Computed values

DFT (PBE) run on LiMg₂ [P6₃/mmc], (0001) face, 7.6 Å thick layer finished: specific surface energy = 0.7 J m⁻²
r2SCAN meta-GGA run on CoNiSi₂ [Pmn2₁], (010) face, 10.3 Å thick layer (remark: doubtful: it includes the strain energy of another functional's geometry) finished: specific surface energy = 2.9 J m⁻²
SevenNet-l3i5 (machine-learned potential) run on monoclinic NiP₂, (001) face, 9.7 Å thick layer finished: specific surface energy = 1.0 J m⁻²
PET-OMAD-S (machine-learned potential) run on Zn₃S₂Se [P3m1], (112̄0) face, 5.8 Å thick layer finished: specific surface energy = 0.5 J m⁻²
r2SCAN meta-GGA run on Ag [Fm3̄m], (111) face, 7.2 Å thick layer (remark: doubtful: it includes the strain energy of another functional's geometry) finished: specific surface energy = 0.9 J m⁻²; vs experiment: Ag (Fm-3m): mean surface energy 1.14 J/m² (crystal-vapor)
PET-OMat-S+D3(BJ) (machine-learned potential) run on ordered Sc₀.₅Al₀.₅N [R3̄m], (101̄0) face, 3.5 Å thick layer finished: specific surface energy = 2.6 J m⁻²
DFT (PBE) run on MnP-type NiGe, (010) face, 5.2 Å thick layer finished: specific surface energy = 1.4 J m⁻²
r2SCAN meta-GGA run on rock-salt PbTe [Fm-3m], (001) surface, 12.9 Å film (remark: doubtful: it includes the strain energy of another functional's geometry) finished: specific surface energy = 0.2 J m⁻²
BLYP run on L11 NiCu, (112̄0) face, 4.9 Å thick layer (remark: doubtful: it includes the strain energy of another functional's geometry) finished: specific surface energy = 1.7 J m⁻²
WC run on Hf₂ZrCN₂ [Imm2], (010) face, 9.2 Å thick layer (remark: doubtful: it includes the strain energy of another functional's geometry) finished: specific surface energy = 1.8 J m⁻²
PW91 run on CsRbSe [P4/nmm], (100) face, 5.7 Å thick layer (remark: doubtful: it includes the strain energy of another functional's geometry) finished: specific surface energy = 0.2 J m⁻²
CHGNet 0.3.0 (machine-learned potential) run on CoNiF4 [Cmmm], (010) surface, 6.7 Å film finished: specific surface energy = 0.4 J m⁻²